Computed values

1. hydroxylated wurtzite ZnO(0001) surface with 5.6 OH per nm² in bridge sites, surface Zn atom (bonded to H and 3 O; 1.2 Å below the adsorbate-free surface's top heavy atom) beside reacted trisilylamine (split into H8NSi3 (on O and Zn) and H (on Zn)), coverage 0.92 per nm²: HSE06 ΔSCF on r2SCAN+rVV10 geometries (remark: its lab check passed, but had no case like this; the slab has an unscreened polarization field; the slab's own field lowers the top's lines by roughly 0.2 eV against the substrate's; other products may be lower) core-level Zn 2p3/2 binding-energy shift (relative to the substrate's own line) -0.04 eV